DFT results

crystal  space group  functional  result
LaAu₂Al₃  #12  DFT (r2SCAN)  n(La 5d) per atom summed over filled states 2.2; centroid of the occupied La 5d PDOS (EF = 0) -2.38 eV; n(La 4f) per atom summed over filled states 0.2; centroid of the occupied La 4f PDOS (EF = 0) -1.98 eV; n(Au 5d) per atom summed over filled states 9.5; centroid of the occupied Au 5d PDOS (EF = 0) -5.62 eV
BaAg₄Ga₂  #65  DFT (r2SCAN)  n(Ga 4p) per atom summed over filled states 2.7; centroid of the occupied Ga 4p PDOS (EF = 0) -2.32 eV
Ca6P3O  Cmc21  r2SCAN+rVV10  n(P 3p) per atom summed over filled states 4.9; centroid of the occupied P 3p PDOS (EF = 0) -3.04 eV; n(O 2p) per atom summed over filled states 5.4; centroid of the occupied O 2p PDOS (EF = 0) -4.95 eV
MgV4O10  Pmm2  r2SCAN+U  n(V 3d) per atom summed over filled states 2.9; band center ε_3d − E_VBM of occupied V states -4.52 eV; n(O 2p) per atom summed over filled states 4.8; band center ε_2p − E_VBM of occupied O states -4.17 eV
Ba₂MgWN₄  #59  DFT (r2SCAN)  n(Ba 5p) per atom summed over filled states 6.0; band center ε_5p − E_VBM of occupied Ba states -12.17 eV; n(W 5d) per atom summed over filled states 3.7; band center ε_5d − E_VBM of occupied W states -3.50 eV; n(N 2p) per atom summed over filled states 4.5; band center ε_2p − E_VBM of occupied N states -2.14 eV
C₈H₇NO₂  #4  r2SCAN+rVV10  n(C 2p) per atom summed over filled states 2.7; band center ε_2p − E_VBM of occupied C states -5.14 eV; n(H 1s) per atom summed over filled states 0.7; band center ε_1s − E_VBM of occupied H states -6.26 eV; n(O 2p) per atom summed over filled states 4.6; band center ε_2p − E_VBM of occupied O states -3.50 eV
BaSr₂Au₈Sn₃  #12  DFT (r2SCAN)  n(Sn 5p) per atom summed over filled states 3.1; centroid of the occupied Sn 5p PDOS (EF = 0) -3.18 eV
CrRh2Al8  Immm  DFT (r2SCAN)  n(Cr 3d) per atom summed over filled states 5.5; centroid of the occupied Cr 3d PDOS (EF = 0) -1.82 eV; n(Rh 4d) per atom summed over filled states 8.5; centroid of the occupied Rh 4d PDOS (EF = 0) -3.53 eV; n(Al 3p) per atom summed over filled states 2.1; centroid of the occupied Al 3p PDOS (EF = 0) -4.31 eV